Calculated properties

## InMe3 adsorbed on bare monoclinic WO3(001), undissociated, 0.92 molecules/nm²
r2SCAN+rVV10 results
remark: partly dissociated, with a bond stretched by over 18%; at best metastable, as a reacted form is lower in r2SCAN+rVV10
closest bonding distance of adsorbate C to surface W: 2.30 angstrom
closest bonding distance of adsorbate In to surface O: 2.24 angstrom
largest In-C bond length change upon adsorption: 0.442 angstrom